Calculated properties

With DFT-r2SCAN, we obtain for AgInSnS4 (Imma) an Ag-projected mean phonon frequency of 78 cm^-1, an In-projected mean phonon frequency of 117 cm^-1, a Sn-projected mean phonon frequency of 131 cm^-1 and a S-projected mean phonon frequency of 247 cm^-1.
Calculations on Cr$_2$FeSeS$_3$ (Cm) (calculated at 300 K) with DFT-r2SCAN yield a median mean free path of heat-carrying phonons of 25 nm, a median group velocity of heat-carrying phonons of 3.0 km/s and a thermal-conductivity-weighted median phonon lifetime of 7.1 ps.
Calculations on SrLiSb (Pnma) with r²SCAN+rVV10 and r²SCAN yield a strongest IR peak position of 121 cm^-1, an infrared intensity I$_{IR}$ of the strongest IR-active phonon of 131 km/mol, a summed IR intensity ΣI_IR of 740 km/mol and a frequency of the highest polar LO mode of 349 cm^-1.
Calculations on electrons in D022 TaAl3 (I4/mmm) with r²SCAN+SOC (remark: The undoped crystal's own electrons and holes change the coefficient by 10 μV/K or more up to 10²¹ per cm³ at 300 K, up to 10²¹ at 600 K and up to 10²¹ at 900 K, and the second set's often at heavier doping and lower temperature too. Those values hang on the overlap, and on giving electrons and holes the same relaxation time. HSE06 gives these bands no gap) yield a (PF/τ)_max (300 K) of 2.9 ×10¹⁰ W/(m K² s), a (PF/τ)_max (600 K) of 8.9 ×10¹⁰ W/(m K² s) and a (PF/τ)_max (900 K) of 21 ×10¹⁰ W/(m K² s).